{"formula": "amorphous InGaZnO4 of low density (5.53 g/cm³)", "case": "Zn atom (with a share of the trapped electrons; neighbours O at 1.97, 2.17 and 2.19 Å; nearest metal Zn at 2.43 Å; 3.58 Å from the defect) at interstitial H (charge -1; as a hydroxyl; nearest metals Zn at 2.6 Å, In at 2.8 Å, Ga at 2.9 Å, Ga at 2.9 Å and In at 3.1 Å)", "xc": "r2SCAN", "remark": "not checked against measurements; a learned potential made the glass; it may ionize in a larger cell; metals trap two of the electrons, and in HSE06 such forms are almost never as stable as charge +1; without the cell's charged background, about 0.2 eV higher per unit of positive charge; with the core hole its sign may differ", "Zn 1s binding energy shift without final-state effects, relative to the Zn average in the defect-free film [eV]": 0.15, "initial-state Zn 1s core-level binding energy shift relative to the same atom in the defect-free structure [eV]": 0.13}